F-terminated amorphous HfO2 (6.7 F nm⁻²), F atom (bonded to Hf of the surface) of intact adsorbed ClF3, θ = 0.84 nm⁻² by HSE06 ΔSCF on r2SCAN+rVV10 geometries (remark: not checked against measurements; one small patch, and a learned potential made the glass; the surface is metastable, as it has a lower form; partly dissociated, with a bond stretched by over 18%; at best metastable, as a reacted form is lower) → F 1s XPS chemical shift with respect to the F atom of gas-phase ClF3 that is bound to Cl and lies 1.71 Å from its non-hydrogen neighbour -2.69 eV